First-principles data

1. bare Cu(111), (1-ethyl-1,4-cyclohexadiene)(ethylbenzene)ruthenium adsorbed on a full inhibitor layer of butanethiol (bound by BuSH → C4H9S* + ½ H2; 6.1 per nm²), less one molecule per cell,, 1.48 nm² cell: rev-vdW-DF2//r2SCAN+rVV10 (remark: not checked against measurements) molecular adsorption energy, E(surface + molecule) − E(surface) − E(molecule) -0.60 eV
2. amorphous SiO2 with 4.1 OH per nm², H2O adsorbed on a full inhibitor layer of butyltrihydroxysilane (bound by Si(nBu)(OH)3 + H* → SiC4H11O2* + H2O; 2.8 per nm²), 1.45 nm² cell: ωB97M-V//r2SCAN+rVV10 (remark: r2SCAN+rVV10 missed its lab check on layers' densities and losses; one patch of a glass that a learned potential made; the slab has a lower form) molecular adsorption energy, E(surface + molecule) − E(surface) − E(molecule) -0.79 eV
3. clean (110) facet of W, MoO2Br2 adsorbed on a full inhibitor layer of aniline (bound by aniline → C6H6N* + ½ H2; 2.7 per nm²), 1.48 nm² supercell: optB88-vdW//r2SCAN+rVV10 (remark: not checked against measurements) molecular adsorption energy, E(surface + molecule) − E(surface) − E(molecule) -1.64 eV
4. clean (0001) facet of Ru, TiBr4 adsorbed on a full inhibitor layer of (dimethylamino)trimethylsilane (bound by SiMe3(NMe2) → SiC5H14N* + ½ H2; 1.9 per nm²), less one molecule per cell,, 1.57 nm² supercell: r2SCAN+rVV10 (remark: not checked against measurements) molecular adsorption energy, E(surface + molecule) − E(surface) − E(molecule) -4.43 eV
5. a-HfO<sub>2</sub> (6.7 OH/nm²), tetraisopropoxohafnium adsorbed on a full inhibitor layer of bis(dimethylamino)dimethylsilane (bound by SiMe2(NMe2)2 + H* → SiC4H12N* + C2H7N; 1.7 per nm²), 1.19 nm² supercell: r2SCAN+rVV10 (remark: not checked against measurements; crowded by its periodic images; one patch of a glass that a learned potential made) molecular adsorption energy, E(surface + molecule) − E(surface) − E(molecule) -1.01 eV
6. clean (100) surface of TiN, Mo(CO)6 adsorbed on a full inhibitor layer of iodoethane (bound by EtI → C2H5* + I*; 1.7 per nm²), 1.78 nm² supercell: optB88-vdW//r2SCAN+rVV10 (remark: not checked against measurements; its electronic state is in doubt) molecular adsorption energy, E(surface + molecule) − E(surface) − E(molecule) -1.34 eV